Simulation summary

Formula & Symmetry & Functional & Surface formation energy [J m⁻²] \\
\hline
V3ON(10-14) surface & R-3 & r2SCAN & 1.95 \\
LiAlSi(110) surface & F-43m & r2SCAN & 0.60 \\
BaCa3Sc2Ta2O12(100) surface & Pn-3 & r2SCAN & 1.33 \\
BaAg3AlSi(20-21) surface & P-6m2 & PBEsol & 0.73 \\